Compound, Symmetry, System, Theory, Remark, Result
amorphous ZrB2 with one added K atom, -, "relaxed from the largest voids, mean over sites", r²SCAN, a learned potential made the glass, Bader charge of K (at rest) 0.51 e; Bader volume of K (at rest) 13.9 Å³; magnetic moment of K (at rest) 0 μB; distance from K to its nearest atom (at rest) 2.59 Å
cubic gold dialuminide, Fm-3m, "K diffusion via vacancies, on Al's site, paired with a vacancy of Al", r²SCAN, -, Bader charge of K (at the transition state) 0.67 e; magnetic moment of K (at the transition state) 0 μB; relaxation volume (at the transition state) 13.4 Å³; shortest K-Al distance (at the transition state) 2.99 Å; shortest K-Au distance (at the transition state) 3.07 Å
trigonal niobium subnitride, P-31m, "K diffusion via vacancies, on Nb's site, paired with a vacancy of Nb", r²SCAN, -, Bader charge of K (at the transition state) 0.55 e; magnetic moment of K (at the transition state) 0 μB; relaxation volume (at the transition state) 7.0 Å³; shortest K-N distance (at the transition state) 2.35 Å; shortest K-Nb distance (at the transition state) 2.98 Å